Simulation summary

RbHS (P21/m) was studied in HSE, where its calculated band gap E_g equals 4.24 eV.

Within DD-r2SCANH, SrSc₂O₄ (strontium scandate) (No. 40) is found to have a calculated band gap E_g of 6.39 eV.

Within WC, Fr2MnCl6 (Fm-3m) is found to have a calculated band gap E_g of 1.50 eV.

Within SCAN0, BeCdGeS2O2 (C2) is found to have a calculated band gap E_g of 3.47 eV.

Within PBEsol+D3, AlPSe₃ (No. 12) is found to have a calculated band gap E_g of 0.55 eV.

Within PBEsol+DMFT, Ni₂Ge₂STe₃ (No. 160) (in the Pb₂Ge₂STe₃ lattice) is found to have a calculated band gap E_g of 0.00 eV.

Ba₂La₂O₅ (No. 12) (in the Ba₂Y₂O₅ lattice) was studied in GGA-PBEsol, where its calculated band gap E_g equals 2.59 eV.

Within RS-DDH, SrThCl6 (R-3) (+0.75% shear strain between [11-20] and [0001]) (remark: doubtful: the k-points may have missed a band edge, or a crossing of bands) is found to have a calculated band gap E_g of 8.25 eV.

GaAl2As2Sb (I-4m2) (+2.25% uniaxial strain along [100]) was studied in GW (G0W0 from PBEsol), where its calculated band gap E_g equals 1.49 eV.

Within HSE, MgCdZn₂S₄ (No. 121) (in the MgCdZn₂Se₄ lattice) is found to have a calculated band gap E_g of 2.62 eV.

KSnBrI₂ (No. 11) was studied in optB88-vdW, where its calculated band gap E_g equals 2.14 eV.

Within HSE, GeSb₂Te₄ (GST124) (No. 160) ((0001) biaxial strain, ε_∥ = +2%, ε_⊥ = 0) is found to have a calculated band gap E_g of 0.41 eV.

MgZn₂CdTeSSe₂ (No. 6) was studied in DFT-LDA, where its calculated band gap E_g equals 0.64 eV.

Cd₃HgTl₄Cl₄ (No. 121) was studied in HSE, where its calculated band gap E_g equals 0.00 eV.

Y₅ScN₆ (No. 12) was studied in HSE, where its calculated band gap E_g equals 1.08 eV.

Within HSEsol, Co₃RhSi₈ (No. 221) is found to have a calculated band gap E_g of 0.00 eV.

Within GGA-PBEsol, Cd3Zn2Se2Te3 (Imm2) (-1% biaxial strain in the (010) plane) is found to have a calculated band gap E_g of 0.53 eV.

KAgPo (No. 129) was studied in HSE, where its calculated band gap E_g equals 0.76 eV.

MgSc₂Pd₃ (No. 123) (+3.6% [110] uniaxial strain) was studied in HSE, where its calculated band gap E_g equals 0.00 eV.

Within revPBE0, RbTe (No. 55) (in the CsTe lattice) is found to have a calculated band gap E_g of 2.33 eV.

HfZrO₄ (HZO) (No. 115) (+1.5% shear, axes [001] and [110]) was studied in HSE, where its calculated band gap E_g equals 5.97 eV.

RhScBr₆ (No. 5) (in the RhAlBr₆ lattice) was studied in LC-ωPBE, where its calculated band gap E_g equals 8.05 eV.

Within HSE, Ni₂NbPO₇ (No. 8) (remark: not the ground state) is found to have a calculated band gap E_g of 4.49 eV.

Cr₃Cu₂ (No. 139) (P = 4 GPa) was studied in PBEsol+SOC (remark: doubtful), where its calculated band gap E_g equals 0.00 eV.

Within GGA-PBEsol, Sc₂GaAlN₄ (No. 12) (P = 4 GPa) is found to have a calculated band gap E_g of 1.05 eV.

Within TASK, GeSi₄C₅ (No. 44) is found to have a calculated band gap E_g of 1.98 eV.

Within HISS, TaSnPtS6 (Cm) is found to have a calculated band gap E_g of 0.00 eV.

CdAlSbSe (R3m) (-2% biaxial strain in the (0001) plane) was studied in CAM-B3LYP, where its calculated band gap E_g equals 3.65 eV.

AuZn₂AlTe₄ (No. 121) was studied in HSE, where its calculated band gap E_g equals 1.67 eV.

Within HISS+SOC, ZrS₃ (zirconium trisulfide) (No. 11) (-3% [010] uniaxial strain) is found to have a calculated band gap E_g of 2.01 eV. Experimentally, unstrained ZrS3 (monoclinic, P21/m) has an optical gap of 2.17 eV (single crystal, optical transmission).

wurtzite magnesium telluride ((0001) plane strained biaxially by -1.5%) was studied in r²SCAN, where its calculated band gap E_g equals 3.15 eV. Experimentally, unstrained MgTe (β, wurtzite, P63mc) has a band gap of 3.49 eV (direct).

AlB2-type zirconium diboride (+4.5% shear, axes [11-20] and [1-100]) was studied in SOGGA, where its calculated band gap E_g equals 0.00 eV.